DFT results

Q: What does r2SCAN-D4//ωB97X-D3(BJ) give for the protolytic elimination of CH₃CHCH₂ from Rh(CH₂CHCH₂)₃ + CH₃CH₂OH to form Rh(CH₂CHCH₂)₂(CH₃CH₂O) in the gas phase (remark: the same calculation in ωB97M-V missed its lab check on transition metals' reaction enthalpies)?
A: The enthalpy change of the reaction at 298 K is 51.8 kJ mol⁻¹.

Q: What does HSE06 on r2SCAN geometries give for an H atom (neighbours In at 1.79 Å (which has 4 O), In at 2.27 Å (5 O); nearest O at 2.29 and 2.72 Å) at an O vacancy holding one H (charge 0; as H on metal; the missing O was bonded to 4 In; nearest metals In at 2.0 Å, In at 2.3 Å, In at 2.4 Å, Ga at 3.4 Å and Ga at 3.6 Å) in a-InGaO (In:Ga = 1:2) (remark: not checked against measurements; a learned potential made the glass; it may ionize in a larger cell; this form is never the stable one in HSE06)?
A: The ¹H isotropic hyperfine coupling constant is 20.5 MHz, the ¹H hyperfine coupling tensor principal component (smallest in magnitude) is 19.9 MHz, the ¹H HFCC (intermediate-magnitude principal component) is 20.1 MHz and the strongest principal hyperfine coupling to the hydrogen-1 nucleus is 21.6 MHz.

Q: What does optB88-vdW//rev-vdW-DF2 give for the elementary step CCCC* → CCC* + C* on RuAl(110) with mixed Al/Ru termination (remark: the same calculation in rev-vdW-DF2 missed its lab check)?
A: The reaction barrier measured from the adsorbed reactant is 1.31 eV.

Q: What does LAK on r2SCAN geometries give for an O atom (bonded to 1 Ga and 3 Zn; 2.91 Å from the defect) at an O vacancy with one H 3.5 Å away (charge -1; as H on metal; the missing O was bonded to 1 In, 1 Ga and 1 Zn; the metals nearest to the vacant site are Zn at 1.7 Å, In at 1.9 Å, In at 2.4 Å, Zn at 3.3 Å and In at 3.4 Å) in amorphous In-Ga-Zn oxide (In:Ga:Zn = 2:1:2) (remark: such values missed their lab check; a learned potential made the glass; it may ionize in a larger cell; metals trap two of the electrons, and in HSE06 such forms are almost never as stable as charge +1)?
A: The ¹⁷O quadrupolar coupling constant C_Q is -3.09 MHz.